1. α-Al2O3 (R-3c), Ca on Al's site next to interstitial Cu, charge +2, spin 1, about C1 symmetry: hybrid DFT (HSE06) summed spin population Σρ(Al) -0.01 electrons, summed spin population Σρ(Ca) 0.00 electrons, summed spin population Σρ(Cu) 1.00 electrons, summed spin population Σρ(O) 1.01 electrons